DFT results

With DFT-PBEsol, we obtain for a neutral K antisite on the Cs site in monoclinic Cs$_2$KCdF$_6$ [C2/m] (calculated in a cell of 30 atoms) an electronic density of states near the Fermi level (within about 0.4 eV) of 0.601 states/eV per atom.
Calculations on a neutral Ti antisite on the Ru site in orthorhombic Ti$_2$Ru [Cmcm] (calculated in a cell of 36 atoms) with r2SCAN+D3(BJ)-ATM yield an electronic density of states near the Fermi level (within about 0.4 eV) of 0.790 states/eV per atom.